Simulation summary

Q: What does PBEsol give for CsKAgBiI4Br2 in I-4m2, no. 119 (remark: doubtful: the cell and its end members may not have kept one structure)?
A: The mixing energy relative to CsKAgBiBr6 and CsKAgBiI6 in the F-43m structure is 3.060 meV atom⁻¹.

Task: estimate the PBEsol result for CsKAgBiI2Br4 in I-4m2, no. 119 (remark: doubtful: the cell and its end members may not have kept one structure).
Answer: mixing energy relative to CsKAgBiBr6 and CsKAgBiI6 in the F-43m structure 4.551 meV atom⁻¹